[r2SCAN+U] AlTi2O5 (space group Cmc21): bulk modulus K = 194 GPa
[DFT-r2SCAN] ZnBeO2 (space group I-42d): E_f = -2.26 eV/atom
[the RPA on formation and cohesion (on r2SCAN's orbitals)] ordered Cd0.75Zn0.25Se (space group P-43m, cubic): RPA atomization energy per atom = 2.47 eV/atom, formation energy from exact exchange plus RPA correlation (EXX+RPA) = -0.77 eV/atom
[r2SCAN+rVV10] Li2CaI4 (space group Cmmm, orthorhombic): E_f = -1.56 eV/atom
[DFT-r2SCAN] RhBO3 (space group R-3c, rhombohedral): E_f = -1.76 eV/atom
[a photovoltaic cell's simulation (drift-diffusion, with HSE06's gap and AMSET on r2SCAN's bands)] Bi3SbS6 (space group P21/m): power conversion efficiency under 450 nm laser illumination = 23.7 %, FF under 450 nm laser irradiation = 80 %, short-circuit current per unit incident power under 450 nm laser illumination = 362 mA/W, Voc under 450 nm laser irradiation = 0.82 V
[DFT-HSE06] NaH5P2O6 (space group Cc, monoclinic): calculated bandgap energy = 8.10 eV
[DFT-r2SCAN] Mo3Mn3B8 (space group Pmm2, orthorhombic): bulk modulus K = 230 GPa
[DFT-r2SCAN] TiGa6 (space group I4/mmm, tetragonal), (001) facet: E_surf = 0.31 J/m²
[DFT-r2SCAN] InSbS4 (space group P2/m, monoclinic): ρ_calc = 4.14 g/cm³, formation energy with respect to competing phases = 71 meV/atom, cohesive energy Ec = 3.18 eV/atom
[DFT-r2SCAN] LiYS2 (space group R-3m, rhombohedral): magnetic moment per atom = 0.00 Bohr magnetons per atom
[AFQMC on cohesion (against r2SCAN)] zircon-type scandium orthoarsenate: AFQMC correction to the cohesive energy = 0.04 eV/atom
[DFT-r2SCAN] MgB2C2 (space group Pnnm): E_f = -0.22 eV/atom
[r2SCANh] KCu2TaS4 (space group Ama2, orthorhombic): calculated bandgap energy = 2.93 eV
[G0W0 from HSE06] calcium pyrotantalate (space group Cmcm, orthorhombic): minimum direct G0W0 band gap (HSE06 starting point) = 5.41 eV, minimum direct gap minus fundamental gap (G0W0 on HSE06) = 0.05 eV
[r2SCAN+U] hexagonal cesium cadmium tribromide: magnetic moment per atom = 0.00 Bohr magnetons per atom
[DFT-r2SCAN] Nb5Ge3 (space group I4/mcm): atomic volume = 16.7 Å^3/atom
[AFQMC on cohesion (with the RPA's size correction)] ordered In0.75Al0.25N (space group I-42m, tetragonal): AFQMC atomization energy per atom = 4.30 eV/atom, fraction of the cohesive energy due to electron correlation = 50.7 %
[DFT-r2SCAN] CsB6 (space group Pm-3m, cubic): bulk modulus K = 134 GPa
[DFT-HSE06] MgMnO3 ilmenite: E_f = -2.17 eV/atom
[r2SCAN+rVV10] NaSrTeF (space group P4/nmm, tetragonal): G = 22 GPa, Young's modulus of elasticity = 55 GPa
[GW (G0W0 from HSE06)] chalcopyrite CuGaTe2 (space group I-42d): calculated bandgap energy = 1.48 eV [experiment: band gap = 1.23 eV (chalcopyrite)]
[DFT-r2SCAN] zinc fluorotitanate (space group Fm-3m, cubic): ρ_calc = 3.24 g/cm³, formation energy with respect to competing phases = 8 meV/atom, cohesive energy Ec = 4.70 eV/atom
[diffusion Monte Carlo on cohesion (with LDA's fixed nodes)] 24R-carborundum: DMC atomization energy per atom = 6.54 eV/atom [experiment: SiC (zincblende, F-43m): cohesive energy = 6.15 eV per atom]